DFT results

At the transition-state theory on optB88-vdW//r2SCAN+rVV10 (no better than guessing on published processes) level, the initial uptake of Mo(CO)6 with no inhibitor on bare Mo(110) versus α-cristobalite SiO2(101) with 4.9 Si-H per nm² (10 Pa precursor partial pressure) (remark: r2SCAN+rVV10 missed its lab check on sticking probabilities; first steps on ideal surfaces, not a film's selectivity; this approach missed its lab check on selectivity; uptake on H-terminated cristobalite may be too low; uptake on Mo(110) may be too high) shows a log10 of the uptake rate on Mo(110) over that on H-terminated cristobalite (150 °C) of 16.4, a log10 of the uptake rate on Mo(110) over that on H-terminated cristobalite (250 °C) of 13.8 and a log10 of the uptake rate on Mo(110) over that on H-terminated cristobalite (350 °C) of 12.1.